DFT results

rhombohedral Ba2NiTeO6 (#166) / DFT-PBE / ΔHf: -1.80 eV per atom
double perovskite Cs2KScCl6 / r2SCAN+rVV10 / ΔHf: -2.48 eV per atom
orthorhombic RbCrI3 (#62) / r2SCAN+rVV10 / ΔHf: -1.01 eV per atom
KBaFe4P4 (Cmmm) / DFT-r2SCAN / ΔHf: -0.66 eV per atom
cubic Rh2TiSn (#225) / DFT-r2SCAN / ΔHf: -0.70 eV per atom
GeSbH4Cl3 (R3m) / r2SCAN+D4 / ΔHf: -0.39 eV per atom
monoclinic KV(SO4)2 (#12) / DFT-r2SCAN / ΔHf: -1.92 eV per atom
monoclinic K2MnPdI6 (#14) / r2SCAN+rVV10 / ΔHf: -0.94 eV per atom